Zr$_{3}$Sc$_{4}$N$_{8}$ (R$\bar{3}$m) by DFT-r2SCAN => crystal density 5.09 g cm⁻³, energy relative to the most stable decomposition products 144 meV per atom, cohesive energy per atom 6.63 eV atom⁻¹
BeRe3N6 (Cmc21) by DFT-r2SCAN => crystal density 10.39 g cm⁻³, energy relative to the most stable decomposition products 143 meV per atom, cohesive energy per atom 5.68 eV atom⁻¹, N(E$_{F}$) 0.14 per eV per atom
Ga2Ge2AsTe (P-3m1) by DFT-r2SCAN => crystal density 5.23 g cm⁻³, energy relative to the most stable decomposition products 44 meV per atom, cohesive energy per atom 3.35 eV atom⁻¹
Rb2Nb5O8 (P4/mmm) by DFT-r2SCAN => crystal density 5.86 g cm⁻³, energy relative to the most stable decomposition products 70 meV per atom, cohesive energy per atom 6.11 eV atom⁻¹, N(E$_{F}$) 0.22 per eV per atom
CsSn9Se12S6 (P-3m1) by r²SCAN+rVV10 => crystal density 4.22 g cm⁻³, energy relative to the most stable decomposition products 31 meV per atom, cohesive energy per atom 3.47 eV atom⁻¹, N(E$_{F}$) 0.24 per eV per atom
Th2MoTc2CoSi4 (Ibam) by DFT-r2SCAN => crystal density 8.82 g cm⁻³, energy relative to the most stable decomposition products 65 meV per atom, cohesive energy per atom 5.96 eV atom⁻¹, N(E$_{F}$) 0.71 per eV per atom
SbSeBr (P321) by r²SCAN+D4 => crystal density 4.88 g cm⁻³, energy relative to the most stable decomposition products 58 meV per atom [lab value: SbSeBr (Pnma): density 5.57 g/cm³ (298 K, X-ray)]
AlGaRe (I4mm) by DFT-r2SCAN => crystal density 10.88 g cm⁻³, cohesive energy per atom 4.78 eV atom⁻¹, N(E$_{F}$) 0.407 per eV per atom
PtBi$_{2}$O$_{4}$ (Cmce) by r²SCAN+D4 => crystal density 9.68 g cm⁻³, energy relative to the most stable decomposition products 281 meV per atom
GaInMgS$_{4}$ (P4$_{1}$22) by r²SCAN+rVV10 => crystal density 3.93 g cm⁻³, energy relative to the most stable decomposition products 29 meV per atom, cohesive energy per atom 3.87 eV atom⁻¹
Pt$_{2}$Ni$_{7}$ (C2/m) by DFT-r2SCAN => crystal density 12.52 g cm⁻³, energy relative to the most stable decomposition products 13 meV per atom, cohesive energy per atom 4.95 eV atom⁻¹, N(E$_{F}$) 0.84 per eV per atom
In$_{17}$Ir$_{4}$La$_{19}$ (P4/m) by DFT-r2SCAN => crystal density 7.62 g cm⁻³, energy relative to the most stable decomposition products 19 meV per atom, cohesive energy per atom 4.29 eV atom⁻¹, N(E$_{F}$) 0.65 per eV per atom